According to vdW-DF2, Zn₃Y₆Al₂In intermetallic (Immm) has an electronic density of states near the Fermi level (within about 0.4 eV) of 0.672 states/eV per atom.
According to hybrid DFT (HSE06), CuFeS₂ (copper iron sulfide) (C2) has an electronic density of states near the Fermi level (within about 0.4 eV) of 0.385 states/eV per atom.
According to HSE12s, Ta₂NbN₃ (tantalum niobium nitride) (Ima2) has an electronic density of states near the Fermi level (within about 0.4 eV) of 0.087 states/eV per atom.
According to DFT (r2SCAN), RuCo2NiSi8 (P4/mmm) (+2% biaxial strain in the (001) plane) has an electronic density of states near the Fermi level (within about 0.4 eV) of 0.347 states/eV per atom and an average in-plane stress (σ_xx + σ_yy)/2 (tensile > 0) of 2.544 GPa.